First-principles data

optB88-vdW on rev-vdW-DF2 geometries predicts that an ordered monolayer of the alkyne C8H6 (R-C≡CH → RCC* + ½ H2, R = phenyl) on clean gold (111) surface (surface density 3.43 molecules per nm², 1 in each cell) (remark: not checked against measurements; without the herringbone reconstruction) has a grafting energy per molecule from the vapour onto the ungrafted surface (favourable when negative) of -0.22 eV. r2SCAN+rVV10 on rev-vdW-DF2 geometries gives an ordered monolayer of the amine C4H11N (R-NH2 → RNH2*, R = butyl) on pristine α-Al2O3(1-102) (surface density 4.11 molecules per nm², 1 in each cell) (remark: not checked against measurements) a grafting energy per molecule from the vapour onto the ungrafted surface (favourable when negative) of -2.10 eV. rev-vdW-DF2 gives an ordered monolayer of the thiol C18H38S (R-SH → RS* + H*, R = octadecyl, H* on a surface anion) on clean rutile GeO2 (110) surface (surface density 2.8 molecules per nm², 1 in each cell) (remark: not checked against measurements; sensitive to the slab's thickness) a grafting energy per molecule from the vapour onto the ungrafted surface (favourable when negative) of -2.91 eV and an area-normalised energy of reaction between the uncoated substrate and the vapour (negative when exothermic) of -8.2 eV/nm². rev-vdW-DF2 predicts that an ordered monolayer of the phosphonic acid C18H39O3P (R-PO(OH)2 → RPO3H* + ½ H2, R = octadecyl) on bare WC(0001), ending in W (surface density 4.55 molecules per nm², 1 in each cell) (remark: not checked against measurements) has a grafting energy per molecule from the vapour onto the ungrafted surface (favourable when negative) of -4.38 eV, an area-normalised energy of reaction between the uncoated substrate and the vapour (negative when exothermic) of -20.0 eV/nm² and a Φ_bare of 5.14 eV. r2SCAN+rVV10 on rev-vdW-DF2 geometries gives an ordered monolayer of the alkyne C20H38 (Ge-H* + R-C≡CH → Ge-CH=CHR*, R = octadecyl) on Ge(111), with one H on each top Ge atom (3.61 molecules per nm², 1 per cell) (remark: not checked against measurements) a grafting energy per molecule from the vapour onto the ungrafted surface (favourable when negative) of -3.51 eV. BEEF-vdW on rev-vdW-DF2 geometries predicts that an ordered monolayer of the phosphonic acid C8H19O3P (R-PO(OH)2 → RPO3* + H2, R = octyl) on clean iridium (111) surface (surface density 3.93 molecules per nm², 1 in each cell) (remark: not checked against measurements; a thicker slab probably binds a little more strongly) has a grafting energy per molecule from the vapour onto the ungrafted surface (favourable when negative) of -0.88 eV. rev-vdW-DF2 gives an ordered monolayer of the alcohol C8H18O (R-OH → RO* + H*, R = octyl, H* on a surface anion) on bare hexagonal La2O3(0001) (2.99 molecules per nm², 2 per cell) (remark: not checked against measurements; includes a rearrangement of the surface) a grafting energy per molecule from the vapour onto the ungrafted surface (favourable when negative) of -1.68 eV and an area-normalised energy of reaction between the uncoated substrate and the vapour (negative when exothermic) of -5.0 eV/nm². r2SCAN+rVV10 on rev-vdW-DF2 geometries predicts that an ordered monolayer of the carboxylic acid C13H26O2 (R-COOH → RCOO* + ½ H2, R = dodecyl) on clean niobium (110) surface (surface density 5.21 molecules per nm², 2 in each cell) (remark: not checked against measurements; a carboxylate has bent over, and binds through its carbon too) has a grafting energy per molecule from the vapour onto the ungrafted surface (favourable when negative) of -4.16 eV. rev-vdW-DF2 gives an ordered monolayer of the alcohol C12H26O (R-OH → RO* + H*, R = dodecyl, H* on a surface anion) on clean rutile TiO2 (110) surface (surface density 3.49 molecules per nm², 2 in each cell) (remark: not checked against measurements; sensitive to the slab's thickness; protons moved, so the layer isn't quite the equation's product) a grafting energy per molecule from the vapour onto the ungrafted surface (favourable when negative) of -2.13 eV and an area-normalised energy of reaction between the uncoated substrate and the vapour (negative when exothermic) of -7.4 eV/nm². BEEF-vdW on rev-vdW-DF2 geometries predicts that an ordered monolayer of the alkyne C8H6 (R-C≡CH → RCC* + ½ H2, R = phenyl) on clean NiAl(110) surface (surface density 4.33 molecules per nm², 2 in each cell) (remark: not checked against measurements) has a grafting energy per molecule from the vapour onto the ungrafted surface (favourable when negative) of -0.92 eV and a Φ_bare of 4.90 eV. rev-vdW-DF2 predicts that an ordered monolayer of the phosphonic acid C11H23O3P (R-PO(OH)2 → RPO3H* + H*, R = undec-10-enyl, H* on a surface anion) on clean GaN(10-10) surface (surface density 4.06 molecules per nm², 2 in each cell) (remark: not checked against measurements; protons moved, so the layer isn't quite the equation's product) has a grafting energy per molecule from the vapour onto the ungrafted surface (favourable when negative) of -5.06 eV and an area-normalised energy of reaction between the uncoated substrate and the vapour (negative when exothermic) of -20.5 eV/nm². r2SCAN+rVV10 on rev-vdW-DF2 geometries predicts that an ordered monolayer of the carboxylic acid C5H10O2 (R-COOH → RCOO* + ½ H2, R = butyl) on bare tetragonal W2N(001), of the β-Mo2N type (3.64 molecules per nm², 2 per cell) (remark: not checked against measurements; the uncoated surface has a lower, rebuilt form) has a grafting energy per molecule from the vapour onto the ungrafted surface (favourable when negative) of -3.42 eV. rev-vdW-DF2 predicts that an ordered monolayer of the carboxylic acid C8H8O2 (R-COOH → RCOO* + H*, R = benzyl, H* on a surface anion) on ZrO2(-111) (monoclinic, clean surface) (surface density 4.51 molecules per nm², 2 in each cell) (remark: not checked against measurements) has a grafting energy per molecule from the vapour onto the ungrafted surface (favourable when negative) of -2.18 eV and an area-normalised energy of reaction between the uncoated substrate and the vapour (negative when exothermic) of -9.8 eV/nm². optB88-vdW on rev-vdW-DF2 geometries gives an ordered monolayer of the thiol C10H5F17S (R-SH → RS* + ½ H2, R = 1H,1H,2H,2H-perfluorodecyl) on clean θ-TaN(0001) slab terminated in Ta (surface density 3.84 molecules per nm², 2 in each cell) (remark: not checked against measurements; the uncoated surface has a lower, rebuilt form) a grafting energy per molecule from the vapour onto the ungrafted surface (favourable when negative) of -4.05 eV. r2SCAN+rVV10 on rev-vdW-DF2 geometries gives an ordered monolayer of the thiol C6HF5S (R-SH → RS* + H*, R = pentafluorophenyl, H* on a surface anion) on clean rutile SnO2 (110) surface (surface density 2.33 molecules per nm², 1 in each cell) (remark: not checked against measurements; sensitive to the slab's thickness) a grafting energy per molecule from the vapour onto the ungrafted surface (favourable when negative) of -2.56 eV. r2SCAN+rVV10 on rev-vdW-DF2 geometries predicts that an ordered monolayer of the carboxylic acid C19H38O2 (R-COOH → RCOO* + H*, R = octadecyl, H* on a surface anion) on clean β-Ga2O3(010) (surface density 4.37 molecules per nm², 3 in each cell) (remark: not checked against measurements; the uncoated surface has a lower, rebuilt form) has a grafting energy per molecule from the vapour onto the ungrafted surface (favourable when negative) of -4.05 eV. rev-vdW-DF2 predicts that an ordered monolayer of the carboxylic acid C13H26O2 (R-COOH → RCOO* + ½ H2, R = dodecyl) on bare CoSi2(111), ending in a Si-Co-Si trilayer (surface density 3.28 molecules per nm², 2 in each cell) (remark: not checked against measurements) has a grafting energy per molecule from the vapour onto the ungrafted surface (favourable when negative) of -1.88 eV, an area-normalised energy of reaction between the uncoated substrate and the vapour (negative when exothermic) of -6.2 eV/nm² and a Φ_bare of 5.32 eV. rev-vdW-DF2 predicts that an ordered monolayer of the sulfonic acid C8H18O3S (R-SO3H → RSO3* + H*, R = octyl, H* on a surface anion) on clean wurtzite ZnO(10-10) slab (surface density 2.98 molecules per nm², 1 in each cell) (remark: not checked against measurements) has a grafting energy per molecule from the vapour onto the ungrafted surface (favourable when negative) of -3.34 eV and an area-normalised energy of reaction between the uncoated substrate and the vapour (negative when exothermic) of -10.0 eV/nm². BEEF-vdW on rev-vdW-DF2 geometries gives an ordered monolayer of the silanetriol C11H26O4Si (O-H* + R-Si(OH)3 → O-Si(OH)2R* + H2O, R = 11-hydroxyundecyl) on 4H-SiC(0001), with one OH on each top Si atom (surface density 3.49 molecules per nm², 2 in each cell) (remark: not checked against measurements; on the hexagonally stacked one of this polytype's two terraces; the silanes aren't cross-linked) a grafting energy per molecule from the vapour onto the ungrafted surface (favourable when negative) of -0.76 eV. r2SCAN+rVV10 on rev-vdW-DF2 geometries gives an ordered monolayer of the silanetriol C8H20O3Si (O-H* + R-Si(OH)3 → O-Si(OH)2R* + H2O, R = octyl) on hydroxylated monoclinic HfO2 (001) with a bridging OH coverage of 7.6 per nm² (surface density 3.79 molecules per nm², 1 in each cell) (remark: not checked against measurements; the silanes aren't cross-linked) a grafting energy per molecule from the vapour onto the ungrafted surface (favourable when negative) of -1.74 eV. BEEF-vdW on rev-vdW-DF2 geometries predicts that an ordered monolayer of the phosphonic acid C11H25O3P (R-PO(OH)2 → RPO3H* + H*, R = undecyl, H* on a surface anion) on clean AlN(10-10) surface (surface density 4.32 molecules per nm², 2 in each cell) (remark: not checked against measurements; protons moved, so the layer isn't quite the equation's product; the molecules pull a cation off the surface, and may etch it) has a grafting energy per molecule from the vapour onto the ungrafted surface (favourable when negative) of -5.98 eV. optB88-vdW on rev-vdW-DF2 geometries gives an ordered monolayer of the alcohol C10H5F17O (R-OH → RO* + ½ H2, R = 1H,1H,2H,2H-perfluorodecyl) on clean copper (111) surface (surface density 2.6 molecules per nm², 1 in each cell) (remark: not checked against measurements) a grafting energy per molecule from the vapour onto the ungrafted surface (favourable when negative) of -1.24 eV. BEEF-vdW on rev-vdW-DF2 geometries predicts that an ordered monolayer of the phosphonic acid C7H9O3P (R-PO(OH)2 → RPO3H* + ½ H2, R = benzyl) on clean aluminum (111) surface (surface density 4.15 molecules per nm², 2 in each cell) (remark: not checked against measurements; a thicker slab binds a little more weakly) has a grafting energy per molecule from the vapour onto the ungrafted surface (favourable when negative) of -2.38 eV. BEEF-vdW on rev-vdW-DF2 geometries predicts that an ordered monolayer of the thiol C11H25NS (R-SH → RS* + ½ H2, R = 11-aminoundecyl) on clean rhodium (111) surface (surface density 4.02 molecules per nm², 1 in each cell) (remark: not checked against measurements) has a grafting energy per molecule from the vapour onto the ungrafted surface (favourable when negative) of -2.29 eV and a Φ_bare of 5.36 eV.